DFT results

the reaction Ta((CH3)3CN)(N(CH3)2)3* → Ta(N(CH3)2)3* + (CH3)3CN* on Si-terminated TaSi2(10-12) was studied in rev-vdW-DF2, where its TS Ta···N distance (bond cleavage) equals 3.10 Å, its ν‡ (magnitude of the imaginary frequency, fixed slab) equals 62 cm⁻¹, its q_ads(TS), net Bader charge equals -1.71 e and its ZPE(TS) − ZPE(reactant state) equals -0.05 eV.